* Mo<sub>2</sub>WMn<sub>6</sub>Si<sub>3</sub> in C2/m: DFT-PBEsol energy of formation -0.3 eV/atom
* Mn<sub>2</sub>Sn in P-62m: DFT-PBEsol energy of formation 0.3 eV/atom
* Mn<sub>6</sub>FeGaO<sub>2</sub> in Fm-3m: DFT-PBEsol (remark: doubtful: the run may have ended in a false, metastable or unconverged electronic or spin state) energy of formation -0.3 eV/atom
* Cd4PbTe5 in R-3m: hybrid DFT (HSE06) (remark: doubtful: it includes the strain energy of another functional's geometry) energy of formation -0.4 eV/atom
* RbCuZnS<sub>2</sub> in Cmme: DFT (r2SCAN) energy of formation -0.9 eV/atom
* InAl2As3 in Cm, Cm order: DFT-PBEsol energy of formation -0.3 eV/atom
* NbMo<sub>2</sub>Se<sub>2</sub>Te<sub>4</sub> in P3m1: BEEF-vdW energy of formation -0.4 eV/atom
* C6H4ClBi3 in P-1: DFT (LDA) (remark: doubtful: it includes the strain energy of another functional's geometry) energy of formation 0.6 eV/atom
* Ta<sub>4</sub>IrRhCo<sub>2</sub> in Amm2: hybrid DFT (HSE06) (remark: doubtful: it includes the strain energy of another functional's geometry) energy of formation -0.2 eV/atom
* ZrRhP in Pnma: PET-OMat-S (machine-learned potential) energy of formation -1.3 eV/atom
* Mn4GaTl in Cmmm: DFT-PBEsol energy of formation 0.2 eV/atom
* CoNi<sub>3</sub>Ag<sub>2</sub> in P3m1: N12 (remark: doubtful: it includes the strain energy of another functional's geometry) energy of formation 0.2 eV/atom
* In<sub>2</sub>Al<sub>2</sub>SbAs<sub>3</sub> in P3m1: DFT (r2SCAN) energy of formation -0.4 eV/atom
* Pb2Sn3O8 in C2/m: SevenNet-l3i5 (machine-learned potential) energy of formation -1.5 eV/atom
* In<sub>2</sub>STe<sub>2</sub> in R-3m: DFT (r2SCAN) (remark: doubtful: it includes the strain energy of another functional's geometry) energy of formation -0.4 eV/atom
* Rb4ZrTiP4 in I222, no. 23: r2SCAN+SOC energy of formation -0.8 eV/atom